[anisotropic Eliashberg theory in PBEsol] Ba2BeSi3 (Imm2): superconducting temperature by anisotropic Eliashberg theory = 0.7 K
[r²SCAN] CsNbN₂ (I4̄2d): energy of formation = -1.01 eV/atom
[HSE] LiAgTe (P4/nmm): theoretical band gap = 1.95 eV
[GGA-PBEsol] Ta₆AuGa (Pm3̄): energy of formation = -0.09 eV/atom
[r²SCAN+D4] Cd(IO₃)₂ (cadmium(II) iodate) (P2₁2₁2₁): lowest optical vibration at Γ = 38 cm⁻¹, highest vibration at Γ, with the longitudinal shift = 794 cm⁻¹, least principal static permittivity = 9.66
[G0W0@r²SCAN] CaTiN₂ (Pmmn), start: r²SCAN: least direct gap by G0W0 from r2SCAN = 1.98 eV, excess of the least direct gap over the band gap by G0W0 from r2SCAN = 0.00 eV
[r²SCAN] WO₂Cl₂·H₂O (Pmn2₁): net moment = 0.00 μB/atom
[r²SCAN] Na₅Li₃Nb₈O₂₄ (R3): largest longitudinal piezoelectric stress coefficient = 5.46 C/m², largest longitudinal piezoelectric strain coefficient = 76.2 pC/N, largest longitudinal piezoelectric voltage coefficient = 95.2 mV m/N, largest piezoelectric shear coefficient = 154.5 pC/N, hydrostatic piezoelectric coefficient = 12.7 pC/N, largest coupling of a longitudinal thickness vibration = 38.1 %
[vdW-DF3-opt2] SbTeI (antimony telluride iodide) (C2/m): density = 5.94 g/cm³, energy above competing phases = 9 meV/atom; vs lab value: SbTeI (orthorhombic): density 5.96 g/cm³ (X-ray density)
[r²SCAN+rVV10] NaCdSb₃ (Cmc2₁): net moment = 0.00 μB/atom
[GGA-PBEsol] Ca₂Al₅Si (P4/mmm), wavelength: 532, thickness: 10: chroma C* = 2, share of sunlight that a flat surface absorbs = 26 %, transmittance of daylight through a film 10 nm thick = 13 %, width of the hyperbolic range of photon energy = 0.00 eV, contrast of the reflectance between polarisations at 532 nm = 4 points
[r²SCAN] TlVO₂F₂ (Ama2): net moment = 0.00 μB/atom
[r²SCAN] LiCo2Si (Fm-3m): phonon-limited resistivity at 300 K along the best direction in r2SCAN = 3.65 μΩ cm, ratio of the highest to the lowest resistivity by direction in r2SCAN = 1, phonon-limited resistivity at 77 K by Ziman's formula in r2SCAN = 0.30 μΩ cm, rise of the phonon-limited resistivity with temperature at 300 K in r2SCAN = 0.415 % per K, Drude lifetime of the electrons at 300 K in r2SCAN = 40.9 fs, plasma energy in r2SCAN = 5.72 eV
[r²SCAN] Ti₂Mo₂SnC₃ (P3m1): energy of formation = -0.49 eV/atom
[HSE] Ba₃MgTa₂O₉ (barium magnesium tantalum oxide) (P3̄m1): theoretical band gap = 4.89 eV
[r²SCAN] Tl₂ZnF₄ (I4/mmm): electronic permittivity = 3.40, lowest optical vibration = 35 cm⁻¹, highest vibration at Γ, with the longitudinal shift = 420 cm⁻¹
[vdW-DF3-opt2] PbFCl-type calcium bromide fluoride: theoretical band gap = 5.05 eV
[r²SCAN+rVV10] K2CuCl3 (Pnma): volume = 24.9 Å³/atom
[r²SCAN+rVV10] Na₃YBi₂ (Pmn2₁): theoretical band gap = 1.06 eV
[r²SCAN] ordered As₂Te₁.₅S₁.₅ (P2₁): electronic permittivity = 9.06, lowest optical vibration at Γ = 19 cm⁻¹, highest vibration at Γ, with the longitudinal shift = 370 cm⁻¹
[r²SCAN, of the electrons alone] YAgS₂ (I4₁md): refractive index = 2.616, birefringence = 0.127
[rev-vdW-DF2] Sr2Sb (I4/mmm): density = 4.48 g/cm³, energy above competing phases = 18 meV/atom, states at Fermi level = 0.32 per eV per atom
[r²SCAN+rVV10] Ca₃Pd₂H₇ (Immm): volume = 11.3 Å³/atom
[r²SCAN+rVV10] K₂AgAsCl₆ (I4/m): mean electron mass = 0.54 m_e